Simulation summary

DFT-r2SCAN predicts that Ba2IrO4 (101) (I4/mmm) (top layer a half layer of O, then Ba) has a moment within spheres of topmost atoms (Ir) of 0.77 μB.
DFT-HSE06 predicts that the (011) surface of GaIrS (Pmn21) (ending in S over Ir, from the bulk band edges) has an ionization energy of 5.7 eV.
r2SCAN with HSE06 band edges predicts that Li_Sr in Sr6YRh(BO3)6 (R-3) (remark: further charges may be stable) has a transition level above valence band (0/-1) of 1.42 eV and a transition level below conduction band (0/-1) of 2.98 eV.
r2SCAN+rVV10 predicts that C12H12Cl4Cu2N6 (001) (C2/c) (top layer H, then CH, H (out of CuH), C (out of C2H), C, Cl, N, C, CH (out of C2H), Cu (out of CuH), C and NH2Cl) has a calculated gap at face of 1.23 eV.
DFT-r2SCAN gives a random alloy of Ca0.125Sr0.875SnO3 (Pnma) a volume of 13 Å³/atom.
DFT-r2SCAN predicts that the Cu_O + O_Cu antisite pair in Cu2O (Cmcm) (charge: 0) (remark: ends as another defect, in which an exchanged atom lies far from the site that it was given) has an energy to exchange two nearby atoms of 1.37 eV.
r2SCAN+U gives GeVO4 (100) (Cmmm) (top layer O, then GeVO2) a filled surface states above valence top of 0.52 eV, an empty surface states below conduction bottom of 0.18 eV and a tensile surface stress averaged over directions of 0.9 N/m.
r2SCAN with HSE06 band edges predicts that interstitial H in DyNbO4 (I41/a) has a zero phonon line (hole capture at charge -1) of 3.76 eV, a relaxation energy (hole capture at charge -1) of 2.41 eV, an emission peak if radiative (hole capture at charge -1) of 1.35 eV and an emission width at 300 K (hole capture at charge -1) of 0.92 eV.